HSE06 predicts that the (10$\bar{1}$0) hexagonal Au1 In2 La3 Mg3 surface in P$\bar{6}$2m (6.6 Å thin film) (remark: doubtful) has a mean density of states in a window of roughly ±0.2 eV centred on E$_F$ of 0.876 states/eV per atom.
AM05 predicts that a neutral sulfur vacancy in rhombohedral Hf1 S2 Sn1 in R$\bar{3}$m (36-atom supercell, referenced to the pure elements) (remark: doubtful: it includes the strain energy of another functional's geometry) has a formation energy E$_f$ of 3.68 eV.
HSE06 gives calcium replacing strontium in tetragonal Cu1 Ga4 Ir3 Sr2 in P$\bar{4}$m2 (10% Ca substitution) a mean density of states in a window of roughly ±0.4 eV centred on E$_F$ of 0.365 states/eV per atom.
r2SCAN+rVV10 gives rhombohedral Ga1 Ni1 O6 Si2 in R3 a mean density of states in a window of roughly ±0.4 eV centred on E$_F$ of 0.256 states/eV per atom, a spin polarisation near the Fermi level of -87.50 % and a maximum atom-resolved spin moment of 1.399 μ_B.
PBEsol gives the (010) monoclinic Ir3 Zn7 surface in C2/m (7.7 Å thin film) a calculated energy band gap of 0.00 eV.
r2SCAN+SOC predicts that arsenic replacing tantalum in WC-type tantalum(III) nitride (1 out of 18) (remark: doubtful: it includes the strain energy of another functional's geometry) has a ΔE$_{sub}$ of 5.57 eV.
MACE-MPA-0 (machine-learned potential) gives rhombohedral Au2 In2 Ni3 in R$\bar{3}$m an average volume per atom of 16.3 Å^3/atom.
r²SCAN gives the (101) tetragonal Co2 Pd1 Ti2 surface in P4/mbm (9.3 Å thin film) a mean density of states in a window of roughly ±0.2 eV centred on E$_F$ of 0.883 states/eV per atom.